Formula; Symmetry; Case; Functional; Closest molybdenum–nitrogen distance, charge state -3 [Å]
ordered Sc0.125Al0.875N; Cm, No. 8; Mo interstitial, an ordered alloy; HSE06; 2.16